First-principles data

We ran r²SCAN+SOC on Fr2AgAuCl6 (I4/mmm, #139) and found that its VB spin splitting is 0.00 meV, its spin-splitting parameter α of the valence band is 0.00 eV Å, its conduction-band spin splitting Δc is 0.00 meV and its k-linear conduction-band spin-splitting coefficient is 0.00 eV Å.
When RbCuCdO2 (P2/c) is calculated with r²SCAN+SOC, the VB spin splitting is 0.00 meV, the spin-splitting parameter α of the valence band is 0.00 eV Å, the conduction-band spin splitting Δc is 0.00 meV and the k-linear conduction-band spin-splitting coefficient is 0.00 eV Å.